r2SCAN gives a (100)-oriented surface of Tl2GaGe2Si2BO12 (I41) an ionization energy of 6.78 eV.

r2SCAN predicts that ScNiC2 (P4/nmm) has a theoretical density of 5.22 g/cc, a decomposition energy (negative if stable) of 19 meV per atom, a cohesive energy of the solid of 6.35 eV/atom and a total density of states (TDOS) at E_F of 0.42 per eV per atom.

r2SCAN gives tantalum oxyphosphate (P4/n) an ion-clamped dielectric constant (r²SCAN) of 3.72.

r2SCAN predicts that BaOs4B4 (P42/n) has a shear modulus μ of 104 GPa and an elastic modulus (E) of 273 GPa.

r2SCAN predicts that Mg2PdSb (F-43m) has an E_form of -0.23 eV/atom.

r2SCAN gives Zn4TeO7 (F-43m) a computed bandgap of 0.43 eV.

r2SCAN gives FeRh3Be16Al4 (P-43m) an electrical resistivity at 300 K of 24.2 uOhm cm.

r2SCAN predicts that a (113)-oriented surface of Fe8Co3Ni (P4/mmm) has a work function φ of 4.88 eV.

r2SCAN+U predicts that Pb2TiO6 (P42/mnm) has a bulk modulus B_0 of 172 GPa.

r2SCAN+U with the gap of HSE06, with independent particles predicts that quadruple perovskite CCTO has a thin-film extinction coefficient (k) at λ = 248 nm of 1.14 and a Re(ñ) of the film at 248 nm of 2.84.

r2SCAN+U gives La2MnHfO6 (P21/c) (temperature: 300) (remark: without scattering by spins) a largest principal value of the r2SCAN+U BTE lattice thermal conductivity tensor at 300 K of 3.19 W/(m·K), a r2SCAN+U BTE mean phonon thermal conductivity at 300 K neglecting phonon-isotope scattering of 2.89 W/(m·K), a r2SCAN+U phonon thermal conductivity in the a direction at 300 K from Boltzmann transport theory of 3.15 W/(m·K), a lattice thermal conductivity along the b axis at 300 K (BTE, r2SCAN+U) of 2.70 W/(m·K) and a phonon thermal conductivity in the c direction at 300 K from the BTE with r2SCAN+U force constants of 2.82 W/(m·K).

r2SCAN predicts that Zn3GaAl4 (R-3m) has a spin polarization of the current (negative for minority spin) of 0.00 %, a smallest unscreened plasma frequency for any polarisation direction of 10.31 eV, a maximum plasma frequency over all directions of 11.00 eV, a resistivity–MFP product of 6.6 10⁻¹⁶ Ω m², a minimum ρλ over the transport axes of 6.3 10⁻¹⁶ Ω m² and a resistivity scaling figure of merit ρ_0 × λ (worst axis) of 6.8 10⁻¹⁶ Ω m².